Calculated properties

Within DFT-r2SCAN, ZrNbSn [I4/mmm] (+1% biaxial strain in the (110) plane) is found to have a mean density of states in a window of roughly ±0.2 eV centred on E_F of 0.532 states/eV per atom, a strain energy per atom of 4.210 meV per atom and an average in-plane stress (tensile positive) of 3.091 GPa. Within DFT-r2SCAN, Pd5Sn [C2, No. 5] is found to have a mean density of states in a window of roughly ±0.2 eV centred on E_F of 0.580 states/eV per atom. CsCl-type TiRu (+2.25% shear deformation between [001] and [110]) was studied in DFT (LDA), where its mean density of states in a window of roughly ±0.2 eV centred on E_F equals 0.257 states/eV per atom, its Fermi velocity averaged over the Fermi surface equals 7.480 10⁵ m/s, its strain energy per atom equals 1.984 meV per atom and its τ equals 2.063 GPa. Mo3Co [Cmmm, No. 65] was studied in DFT-PBEsol, where its mean density of states in a window of roughly ±0.2 eV centred on E_F equals 0.736 states/eV per atom, its Fermi velocity averaged over the Fermi surface equals 4.254 10⁵ m/s, its Hill shear modulus equals 100.1 GPa, its modulus of elasticity (Hill average) equals 268.1 GPa, its isotropically averaged Drude plasma energy equals 6.130 eV and its bulk resistivity × MFP, directional mean equals 8.195 10⁻¹⁶ Ω m². CaMgAu2In2 [P-3m1, No. 164] was studied in DFT-HSE06, where its mean density of states in a window of roughly ±0.2 eV centred on E_F equals 0.323 states/eV per atom. PtNiCuAl3 [P4mm, No. 99] was studied in vdW-DF2, where its mean density of states in a window of roughly ±0.2 eV centred on E_F equals 0.322 states/eV per atom. Within r2SCAN+SOC, Mg4CuGa [I422, No. 97] ((100) plane strained biaxially by +3%) is found to have a mean density of states in a window of roughly ±0.2 eV centred on E_F of 0.328 states/eV per atom, a strain energy per atom of 5.547 meV per atom and an average in-plane stress (tensile positive) of 1.698 GPa. Within DFT-PBEsol, PbTe3 [P4/mmm, No. 123] (remark: doubtful) is found to have a mean density of states in a window of roughly ±0.2 eV centred on E_F of 0.451 states/eV per atom and a Fermi velocity averaged over the Fermi surface of 10.12 10⁵ m/s. cubic tetranickel nitride ((001) plane strained biaxially by +1.2%) was studied in WC, where its mean density of states in a window of roughly ±0.2 eV centred on E_F equals 1.686 states/eV per atom, its near-E_F spin polarization equals -45.95 %, its largest atomic spin magnetic moment equals 0.658 μB, its strain energy per atom equals 4.298 meV per atom and its average in-plane stress (tensile positive) equals 4.933 GPa. Os3As2 [P-3m1, No. 164] (+4.5% shear deformation between [0001] and [11-20]) was studied in DFT-HSE06, where its mean density of states in a window of roughly ±0.2 eV centred on E_F equals 0.466 states/eV per atom, its strain energy per atom equals 10.72 meV per atom and its τ equals 5.274 GPa. Au2In2CuSb [R3m] was studied in DFT-r2SCAN, where its mean density of states in a window of roughly ±0.2 eV centred on E_F equals 0.347 states/eV per atom. Within DFT-PBEsol, CuRh2Pt [I4/mmm, No. 139] (lattice fixed to that of IrRh2Pt) is found to have a mean density of states in a window of roughly ±0.2 eV centred on E_F of 1.127 states/eV per atom, a Fermi velocity averaged over the Fermi surface of 2.641 10⁵ m/s, an isotropically averaged Drude plasma energy of 4.366 eV, an unscreened plasma energy in the basal plane of 4.906 eV, a ħω_p,c of 3.008 eV and a bulk resistivity × MFP, directional mean of 9.736 10⁻¹⁶ Ω m².